1. Ta (space group Im-3m), Co on Ta's site at the top of the slip by 1/2[1-11] on (110): r2SCAN μ(Co) at the nearest site to the fault plane 1.32 μ_B, magnetic moment of Co far from the fault 1.40 μ_B
2. thermal atomic layer deposition of TiSi2 from TiBr4 followed by Si3H8 on the Si/Ti-terminated (131) surface of C54-TiSi2 (indexed with a < b < c), doses: 10 Pa for 2 s then 100 Pa for 10 s, with 5 s purges: a mean-field microkinetic model on RPBE//rev-vdW-DF2 (worse than guessing on published processes) (remark: this model missed its lab check; some by-products' volatility is assumed; near this end, etching may be this functional's error) ALD window upper limit (scan range 50–400 °C) 375 °C